First-principles data

amorphous SiO2 with 4.1 OH per nm², carrying the product of O-H* + Mo(PhEt)2 → O-Mo(PhEt)(PhEt·H)*, reaction Mo(PhEt)(PhEt·H)* + H2 → MoH(PhEt)* + PhEt·H2, 1.45 nm² cell, gas at 10 Pa | transition-state theory on rev-vdW-DF2//r²SCAN+rVV10 (remark: not checked against measurements; one patch of a glass that a learned potential made; the precursor's own reaction is doubtful; the slab has a lower form; with estimated vibrations) | activation energy from the local Arrhenius slope for gaseous product desorption at 250 °C 1.20 eV | lg(k_des/s⁻¹) for gaseous product desorption, T = 250 °C 6.9